First-principles data

BaCoO3 (barium cobaltite) (space group Cmcm) by r2SCAN+U shifted to the HSE06 gap => computed absorption onset relative to the band gap 0.45 eV, direct absorption onset at α = 10 μm⁻¹ 3.07 eV, direct absorption coefficient at 589 nm 0.00 per μm, ideal solar conversion efficiency of a 0.5 micron thick PV cell without phonon-assisted absorption 7.8 %
HfZrNiP (space group P21/m) by DFT-r2SCAN => absorptive part of the interband relative permittivity at 3 eV 14, absorptive part of the interband relative permittivity at 5 eV 11